TiSiC2 (space group P63mc), (11-20) surface, 7.9 Å film
functional: PBEsol
valence band maximum below the vacuum level: 4.38 eV

tetragonal GeSi₁₁ (space group P4̄m2, no. 115)
functional: PBE
a-axis lattice constant: 3.883 Å
lattice parameter c: 16.45 Å

ZrTiSi2 (space group P21/m), (010) surface, 3.7 Å film
functional: LDA
WF: 4.28 eV

monoclinic ZrPtS₂Se₂ (space group Pm, no. 6), 2D sheet, 2L
functional: rev-vdW-DF2
remark: doubtful
valence band maximum below the vacuum level: 6.03 eV

TaTi2NbO8 (space group Pmmm)
functional: LAK
magnetic moment: 0.16 μB per atom

W2CSi (space group P63/mmc), neutral C interstitial, 32-atom cell, from the pure elements
functional: PBEsol
remark: doubtful: it includes the strain energy of another functional's geometry
formation energy E_f: 0.56 eV

rhombohedral InGaZnO₄ (space group R3m, no. 160), Ga_Zn⁰, 28-atom cell, μ_i = μ_i(pure element)
functional: r2SCAN
remark: doubtful: it includes the strain energy of another functional's geometry
formation energy E_f: 0.06 eV

monoclinic ordered GeS₀.₅Se₀.₅ (space group P2₁/m, no. 11)
functional: rVV10
a-axis lattice constant: 8.913 Å
unit-cell edge length b: 3.837 Å
lattice parameter c: 11.06 Å
ρ: 4.499 g/cm3
mean NN distance: 2.532 Å
lattice parameter β (conventional cell): 90.14 degrees

(1 1 0) AlSb surface, d_slab = 8.8 Å
functional: PBEsol+D3
valence band maximum below the vacuum level: 4.75 eV
measured: ionisation energy = 5.22 eV (single crystal, (110) face, 2e+17 carriers per cm³, 300 K, p-type, photoemission threshold)

(0 1 0) orthorhombic V₂HfTa₂C₅ surface (space group Immm, no. 71), d_slab = 8.8 Å
functional: PET-OMAD-S (machine-learned potential)
E_surf: 1.45 J/m2

(0 1 0) orthorhombic CaSn surface (space group Cmcm, no. 63), d_slab = 22.9 Å
functional: LDA
remark: doubtful: it includes the strain energy of another functional's geometry
E_surf: 0.52 J/m2

zinc-blende SnC, B_Sn, dopant: B, 25%
functional: PBE
remark: doubtful
net magnetic moment of the simulation cell (spin only): 0.117 μB
largest atomic spin magnetic moment: 0.010 μB

rhombohedral Bi₂SSeTe (space group R3m, no. 160)
functional: PBE+D3
remark: doubtful: it includes the strain energy of another functional's geometry
formation energy: -0.31 eV atom⁻¹

(112̄0) rhombohedral ordered Mg₀.₅Zn₀.₅O surface (space group R3̄m, no. 166), d_slab = 4.5 Å
functional: PBE0@PBE
EA: 3.47 eV

(0001) C40 NbSi₂ surface, d_slab = 11.0 Å
functional: PET-OMAD-S (machine-learned potential)
E_surf: 2.13 J/m2

(1 0 0) monoclinic GaPb₂Sn₂ surface (space group P2/c, no. 13), d_slab = 18.3 Å
functional: PBEsol
E_surf: 0.46 J/m2

(1 0 0) rutile GeO₂ surface, d_slab = 13.3 Å
functional: r2SCAN
EA: 5.92 eV

rhombohedral ordered Ge₁.₅Si₁.₅N₄ (space group R3, no. 146), Va_Ge⁰, 28-atom supercell
functional: PBE
average outward breathing displacement of the defect's nearest neighbours: 0.022 Å
maximum atomic displacement in the host lattice: 0.146 Å

D022 TiAl3 (space group I4/mmm)
functional: LDA
formation energy: -0.42 eV atom⁻¹
measured: formation enthalpy = -149.6 kJ/mol (from fcc Al and alpha-Ti)

trigonal CuZnS₂ (space group P3m1, no. 156), Cu_Zn⁰, 36-atom simulation cell, +2% equibiaxial strain parallel to (0001)
functional: PBEsol
average outward breathing displacement of the defect's nearest neighbours: -0.063 Å
maximum atomic displacement in the host lattice: 0.079 Å

monoclinic Ga₄Al₃Sb₇ (space group Cm, no. 8), Te_Sb (site 1 of 7), 1 of 21 replaced
functional: LDA
remark: doubtful: it includes the strain energy of another functional's geometry
substitutional energy: 0.16 eV

(0 1 0) orthorhombic TiIrO₄ surface (space group Cmmm, no. 65), d_slab = 9.7 Å
functional: SevenNet-l3i5 (machine-learned potential)
E_surf: 0.76 J/m2

trigonal SiSSe (space group P3m1, no. 156), 2D sheet, 3L
functional: PBEsol+D3(BJ)
theoretical E_g: 0.18 eV

Mg3H2Cl4 (space group I4/mmm), (100) surface, 10.9 Å film
functional: PBEsol
EA: 3.27 eV